{"formula": "Ge2TeSe4S2", "sg": "C2", "case": "-2% uniaxial strain along [010]", "xc": "r2SCAN+rVV10", "calculated band-gap energy [eV]": 0.0}
{"formula": "SrPt2Ag3", "sg": "P6/mmm, No. 191", "xc": "PBEsol", "calculated band-gap energy [eV]": 0.0}
{"formula": "BiIn2SbTe6", "sg": "Pm", "case": "+1.5% biaxial strain in the (001) plane", "xc": "r2SCAN", "calculated band-gap energy [eV]": 0.3}
{"formula": "NaAgF2", "sg": "C2/m, No. 12", "xc": "SCAN0", "calculated band-gap energy [eV]": 4.6}
{"formula": "MgHg3S2Se2", "sg": "R3m", "case": "on the lattice of MgCd3S2Se2", "xc": "CAM-B3LYP+SOC", "calculated band-gap energy [eV]": 2.7}
{"formula": "Sr2RuRhGe2", "sg": "P-4m2", "xc": "HSE06", "calculated band-gap energy [eV]": 0.0}
{"formula": "nickel monoboride (NiB)", "sg": "Cmcm, No. 63", "case": "[100], [010] shear strain component = +2.25%", "xc": "HSE06", "calculated band-gap energy [eV]": 0.0, "measured": "unstrained NiB (Cmcm): band gap = 0 eV (metallic, no gap)"}
{"formula": "Li2CaMg3Au6", "sg": "Cmmm, No. 65", "xc": "HSE03", "calculated band-gap energy [eV]": 0.0}
{"formula": "ReMoS3Te", "sg": "P3m1", "xc": "r2SCAN+D3(BJ)-ATM", "calculated band-gap energy [eV]": 0.0}
{"formula": "Ga4BAs5", "sg": "I-4m2", "xc": "HSE06", "calculated band-gap energy [eV]": 1.3}
{"formula": "Li2AcAlTe3S", "sg": "Cm", "xc": "HSE06", "calculated band-gap energy [eV]": 2.2}
{"formula": "Ta2Nb2CN", "sg": "P3m1", "case": "+2% biaxial strain in the (11-20) plane, other dimensions held", "xc": "AM05", "calculated band-gap energy [eV]": 0.0}